r2SCAN+rVV10 predicts that a two-dimensional (2D) nanosheet of 2H-SnS$_2$ (2-layer-thick film) has an ionization potential of 7.09 eV. Experimentally, SnS2 (P-3m1) has an ionisation energy of 6.44 eV (single crystal, 300 K, slight surface contamination, possible band bending, XPS).
SCAN gives CsCNO(100) in Pnma (thickness t = 11.7 Å) an ionization potential of 6.12 eV.